Simulation summary

ilmenite-type LiNbO$_{3}$ [R$\bar{3}$], native O interstitial by r²SCAN with HSE06 band edges → number of singly occupied orbitals in the +4 charge state 0.00, number of singly occupied orbitals in the +3 charge state 1, number of singly occupied orbitals in the +2 charge state 0.00, number of singly occupied orbitals in the +1 charge state 1, number of singly occupied orbitals in the 0 charge state 0.00, number of singly occupied orbitals in the -2 charge state 0.00
monoclinic strontium bismuth oxide Sr$_{4}$Bi$_{2}$O$_{9}$ [P2$_{1}$/c], O vacancy, Wyck. 4e, frac. coords [0.09, 0.21, 0.55] by r²SCAN with HSE06 band edges → number of singly occupied orbitals in the +2 charge state 0.00, number of singly occupied orbitals in the +1 charge state 1
monoclinic gallium aluminum nitride GaAl$_{3}$N$_{4}$ [Cm], Al vacancy, crystallographic site 2a located at 0.75, 0, 0.08 by r²SCAN with HSE06 band edges → number of singly occupied orbitals in the -2 charge state 1, number of singly occupied orbitals in the -3 charge state 0.00
21R-SiC, substitutional B impurity at the C site, crystallographic site 3a located at 0, 0, 0.04 by r²SCAN with HSE06 band edges → number of singly occupied orbitals in the +1 charge state 0.00, number of singly occupied orbitals in the 0 charge state 1, number of singly occupied orbitals in the -1 charge state 0.00